rev-vdW-DF2 on r2SCAN+rVV10 geometries run on 1T-ZrS2 monolayer, free-standing, with one top-side S point vacancy and one Ga atom (remark: the same calculation in r2SCAN+rVV10 missed its lab check; a site away from the opening is lower) finished: E_b at the lowest-energy site, relative to the free atom (positive = bound) = 2.33 eV, most favourable site energy, adatom on the perfect sheet taken as zero = 0.19 eV
rev-vdW-DF2 on r2SCAN+rVV10 geometries run on chromium adatom on freestanding polycrystalline-type graphene with a 21.8° tilt grain boundary of pentagon-heptagon (5-7) dislocations (remark: the same calculation in r2SCAN+rVV10 missed its lab check) finished: E_b at the lowest-energy site, relative to the free atom (positive = bound) = 0.78 eV, transition-state energy for penetration relative to the free atom = 3.63 eV, most favourable site energy, adatom on the perfect sheet taken as zero = -0.37 eV, energy relative to an adatom on the pristine sheet at the transition state for passing through = 4.04 eV